Computed values

Calculations on the gas-phase dissociation SiMe2(iBu) → SiMe(iBu) + CH3 with CCSD(T)//ωB97X-D3(BJ) (remark: not checked against measurements) yield a bond dissociation energy at 0 K of 2.63 eV. With PBEsol, we obtain for polar o-ZrO2 with 6.25% of the cations replaced by Y and 1.56% of the O sites left vacant as compensation ((111) film, +1% biaxial strain, one Zr30Y2O63 SQS) (remark: not checked against measurements) a mean static permittivity (at fixed strain) of 28.2, a static permittivity normal to the film (at fixed strain) of 27.5, a mean optical permittivity of 5.41, a static permittivity along the long axis a (at fixed strain) of 23.1, a static permittivity along b (at fixed strain) of 29.9 and a static permittivity along the polar axis c (at fixed strain) of 31.6. Calculations on the 180° domain wall on (010) in polar orthorhombic (Pca21) HfO2 (with the tetragonal pattern kept and the polar layers in register, strained across the polar axis by 0% along a and -1.5% along b) with HSE06 on r²SCAN+rVV10 geometries (remark: not checked against measurements) yield a computed band gap (of a single domain, on the supercell's k-mesh) of 6.13 eV, a computed band gap (with the walls, on the supercell's k-mesh) of 6.02 eV, a valence band edge relative to a single domain's of 0.14 eV and a conduction band edge relative to a single domain's of 0.03 eV. With ωB97M-V/SMD//B3LYP-D4 with 12 explicit outer waters, we obtain for the aqueous-phase complex formation equilibrium [Au(H2O)4]³⁺ + C2H3O2⁻ ⇄ [Au(C2H3O2)(H2O)3]²⁺ + H2O (ligand, in any protonation state: acetate) (remark: this method missed its lab check; the method's mean absolute error on like measurements is 1.8 log units) a log10 of the binding constant at 25 °C of 4.8 and a standard Gibbs energy of reaction at 25 °C of -27.4 kJ/mol. With HSE06 on r²SCAN+rVV10 geometries, we obtain for B_Ga substitutional defect at the 180° DW on (10-10) in wz-GaN (IDB* zigzag wall, q = 0, 99 Å² of wall per defect, wall kept planar as it moves) (remark: not checked against measurements) a barrier for the wall to step through the defect (easier direction) of 3.166 eV, a barrier for the wall to step through the defect (harder direction) of 3.186 eV, a highest overall climb for the wall to pass the defect (easier direction) of 3.615 eV, a highest overall climb for the wall to pass the defect (harder direction) of 3.615 eV and a barrier for the same area of wall without the defect of 3.425 eV. Calculations on HF attack on the germanium model cluster GeH(OH)2-GeH3 with Ge–Ge bond rupture in aqueous solution (extra explicit waters: 3, etchant: 1 M, mechanism: associative) with PBE0-D3(BJ)/SMD//B3LYP-D4 (remark: this method missed its lab check; ωB97M-V's barriers for Ge and SiGe are far above those from measured etch rates) yield a Gibbs energy barrier at 25 °C (largest rise from the reactants or any minimum reached first) of 139.6 kJ/mol and a log10 of the Eyring rate per bond in s⁻¹ (25 °C, 1 mol/L of etchant) of -11.7. With r²SCAN ΔSCF on r²SCAN+rVV10 geometries, we obtain for a surface Ta atom (bonded to 5 N, and to Cl of the adsorbate; 0.5 Å below the adsorbate-free surface's top heavy atom) beside reacted SiMe3Cl (split into C3H9Si (on Ta) and Cl (on Ta)) on bare, distorted (100) surface of cubic TaN (surface coverage 0.65 nm⁻²) (remark: its lab check passed, but had no case like this; the thin slab distorts; the surface is metastable, as it has a lower form; the slab is probably too thin, so it may be 0.4 eV off; other products may be lower) a core-level Ta 4f7/2 binding-energy shift (relative to the substrate's own line) of 0.03 eV, an initial-state part of the Ta 4f7/2 shift (relative to the substrate's own line) of -0.05 eV and a final-state (screening) part of the Ta 4f7/2 shift (relative to the substrate's own line) of 0.08 eV. Calculations on the gas-phase reaction Hf(NMe2)4 + NH3 → Hf(NH2)(NMe2)3 + HNMe2 with ωB97M-V//PBE0-D3(BJ) (remark: not checked against measurements) yield a reaction enthalpy at 298 K of 4.5 kJ/mol, a Gibbs energy of reaction at 298 K and 1 bar of -5 kJ/mol, a Gibbs energy of reaction at 500 K and 1 bar of -13 kJ/mol and a Gibbs energy of reaction at 700 K and 1 bar of -22 kJ/mol. With optB88-vdW//rev-vdW-DF2, we obtain for the reaction CoCp(CO)2* → Co(cyclo[CCHCHCHCH])(CO)2* + H* on Al/Co-terminated CoAl(110) (remark: this method puts whole depositions too far uphill; the program warned about an electronic state) a reaction energy (each species adsorbed separately) of -0.24 eV. Calculations on the gas-phase dissociation Hf(SiCl3)Cl3⁺ (rearranged) → Hf(SiCl3)Cl2⁺ (rearranged) + Cl with ωB97M-V//ωB97X-D3(BJ) (remark: not checked against measurements) yield a dissociation energy at 0 K of 2.84 eV. With ωB97X-D3(BJ), we obtain for gaseous GaMe2(NH3)⁻ (singlet, in loosely held pieces, anion of: amminedimethylgallium) a zero-point energy of 2.838 eV. Calculations on the gas-phase dissociation Zr(CH2tBu)Cl3⁺ (rearranged) → Zr(CH2tBu)Cl2 + Cl⁺ with ωB97M-V//ωB97X-D3(BJ) (remark: not checked against measurements) yield a dissociation energy at 0 K of 9.39 eV. Calculations on vacancy-mediated gallium diffusion on the zinc sublattice in ZnO (path: the lowest for long-range travel within one plane, charge -1) with r2SCAN (remark: a rival form or path lies close; not checked against measurements) yield a lowest principal value of the saddle's elastic dipole less the ground state's orientation average (positive if it expands the crystal) of -10.9 eV, a middle principal value of the saddle's elastic dipole less the ground state's orientation average (positive if it expands the crystal) of -4.5 eV and a highest principal value of the saddle's elastic dipole less the ground state's orientation average (positive if it expands the crystal) of -1.0 eV. Calculations on the reaction Ru(C6H6)(chd)(g) + 1/3 O3(g) → Ru(s) + 2 C6H6(g) + H2O(g) (chd: 1,3-cyclohexadiene) with ωB97M(2) with measured sublimation enthalpies (remark: the same calculation in ωB97M-V missed its lab check) yield a reaction enthalpy at 298 K of -3.56 eV. With transition-state theory on HSE06-D3(BJ)//r²SCAN+rVV10, we obtain for the reaction O-H* + MoOCl4 → O-MoOCl3* + HCl at a full inhibitor layer of (dimethylamino)trimethylsilane (bound by SiMe3(NMe2) + H* → SiC3H9* + C2H7N; 2.8 per nm²) on a-SiO2 (4.1 OH/nm²) (1.45 nm² periodic slab, gas held at 10 Pa) (remark: not checked against measurements; one patch of a glass that a learned potential made; the slab has a lower form; with estimated vibrations) a log10 of the net rate per site in s⁻¹, ignoring competing reactions (250 °C) of -18.0, a log10 of the net rate per site in s⁻¹, ignoring competing reactions (400 °C) of -14.2 and a log10 of the net rate per site in s⁻¹, ignoring competing reactions (550 °C) of -11.8. Calculations on free-standing puckered SnSe ML with O at one Se site with r²SCAN+rVV10 (remark: such values missed their lab check) yield a transition level above valence band (0/-2) of 1.48 eV, a transition level below conduction band (0/-2) of -0.09 eV and a transition level relative to the vacuum level (0/-2) of -3.17 eV.